Calculations on the reaction O-AlMe2* + tBuOH → O-AlMe(OtBu)* + CH4 (co-reactant's ligand exchange; following O-H* + AlMe3 → O-AlMe2* + CH4; the grafted Al is bonded to one O and one OH of the surface) on (101) face of α-cristobalite (SiO2) bearing 4.9 single silanols (≡Si–OH) per square nanometre (1.63 nm² cell) with r2SCAN+rVV10 yield an E_HOMO (slab, vs. vacuum, before reaction) of -6.67 eV, an E_LUMO − E_vac of the slab before reaction of -1.56 eV and an out-of-plane dipole moment change per cell from the starting surface to the transition state (outward positive) of 0.67 e Å.

With r2SCAN+rVV10, we obtain for AlN with dual cation substitution by Zn (16.7%) and Ti (16.7%) in the layered-hexagonal (h-BN-type) phase, layers held planar (clamped to the wurtzite phase's (0001) plane at +1% biaxial strain, one quasi-random Al32Zn8Ti8N48 cell) an ECN(N) of 3.7 and a mean bond length around N of 1.878 Å.